Task: estimate the r2SCAN result for Zr6Ni2N (space group C2/m).
Answer: incompressibility 128 GPa

Q: What does r2SCAN give for Ba3IrO6(110) (space group C2/m) (remark: perhaps lowered by a distortion)?
A: The surface energy per unit area is 0.80 J/m^2.

Q: What does G₀W₀@HSE06 give for CdBeS2 (space group Pna21)?
A: The min. E_g^dir (G0W0, HSE06 start) is 4.27 eV and the E_g^dir − E_g (HSE06+G0W0) is 0.00 eV.

Task: estimate the r2SCAN+rVV10 result for K2Bi2O5 (space group Ima2).
Answer: crystal density 6.28 g/cc, E_compound − E_competing phases 25 meV/atom, atomisation energy per atom 3.73 eV per atom and DOS(E_F) 0.04 per eV per atom